DFT results

Q: What does r2SCAN give for a Ga atom (bonded to 4 O; to 5 O without the defect; 2.38 Å from the defect) at an O vacancy holding two H (charge +2; as one H on metal and a hydroxyl; the missing O was bonded to 2 Ga and 1 Zn; nearest metals Ga at 1.8 Å, Zn at 1.9 Å, Ga at 2.4 Å, In at 2.8 Å and Zn at 3.6 Å) in InGaZnO4 quenched into the amorphous state at 270 K ps⁻¹ (remark: such values missed their lab check; a learned potential made the glass; includes a lasting rearrangement of the glass; the sign means little, as η is near 1)?
A: The quadrupole coupling C_Q of ⁷¹Ga is 27.0 MHz and the field-gradient asymmetry η is 0.95.